Computed values

Q: What does GGA-PBE give for a neutral oxygen vacancy defect (site 1 of 8) in HfZrTi2O8 (Pm) (24-atom cell, chemical potentials of the pure elements)?
A: The formation energy is 6.3 eV.

Task: estimate the PBE+D3(BJ) result for a neutral sulfur vacancy defect (next to 3 Ga) in InGa3Se2S2 (P3m1) (32-atom cell, chemical potentials of the pure elements).
Answer: formation energy 3.4 eV

Task: estimate the PBE+D3(BJ) result for a neutral hafnium vacancy defect (next to 6 S) in Hf3S4Se2 (P-3m1) (36-atom cell, chemical potentials of the pure elements).
Answer: formation energy 8.9 eV

Task: estimate the r²SCAN result for the neutral argon interstitial in lautite (CuAsS) (Pnma) (24-atom cell, chemical potentials of the pure elements).
Answer: formation energy 3.6 eV

Q: What does GGA-PBEsol give for a neutral arsenic vacancy defect (next to 4 In) in InGaAs2 (P3m1) (32-atom cell, chemical potentials of the pure elements) (remark: doubtful: it includes the strain energy of another functional's geometry)?
A: The formation energy is 2.3 eV.

Task: estimate the PET-OMat-S (machine-learned potential) result for a neutral aluminum vacancy defect (site 3 of 3) in Ga4Al3Sb7 (Cm) (42-atom cell, chemical potentials of the pure elements).
Answer: formation energy 2.2 eV

Q: What does PET-OMAD-S (machine-learned potential) give for a neutral lead vacancy defect in SnPb3Se4 (Pm-3m) (32-atom cell, chemical potentials of the pure elements)?
A: The formation energy is 1.5 eV.

Task: estimate the GGA-PBE result for a neutral cesium vacancy defect (6-fold site) in cubic Cs3AlF6 (40-atom cell, chemical potentials of the pure elements) (remark: doubtful: it includes the strain energy of another functional's geometry).
Answer: formation energy 5.3 eV

Q: What does GGA-PBE give for the neutral carbon interstitial in BaEuSi4 (P-3m1) (24-atom cell, chemical potentials of the pure elements)?
A: The formation energy is 2.2 eV.

Q: What does GGA-PBEsol give for a neutral phosphorus vacancy defect in CaNiZnP2 (I-4m2) (25-atom cell, chemical potentials of the pure elements)?
A: The formation energy is 0.2 eV.

Q: What does PET-OMAD-S (machine-learned potential) give for neutral platinum on the ruthenium site in Ru3Pt (Pm-3m) (Pt-rich case, periodic cell with 32 atoms)?
A: The formation energy is 0.0 eV.

Task: estimate the PET-OMat-S (machine-learned potential) result for a neutral Mn vacancy in MnZn (Pm-3m) (32-atom cell, Mn-rich).
Answer: formation energy 0.4 eV

Task: estimate the GGA-PBEsol result for the neutral hafnium self-interstitial in Pb2HfTiO6 (P4mm) (30-atom cell, chemical potentials of the pure elements) (remark: doubtful: it includes the strain energy of another functional's geometry).
Answer: formation energy 1.9 eV

Q: What does GGA-PBEsol give for the neutral lithium interstitial in Al3PAs2 (P3m1) (24-atom cell, chemical potentials of the pure elements)?
A: The formation energy is 0.2 eV.

Task: estimate the r²SCAN result for a neutral antimony vacancy defect (site 4 of 4) in InGa5As2Sb4 (P3m1) (36-atom cell, chemical potentials of the pure elements) (remark: doubtful).
Answer: formation energy 3.1 eV

Task: estimate the rev-vdW-DF2 result for a neutral titanium vacancy defect in TiTaAl6 (Cmmm) (32-atom cell, chemical potentials of the pure elements) (remark: doubtful: it includes the strain energy of another functional's geometry).
Answer: formation energy 2.1 eV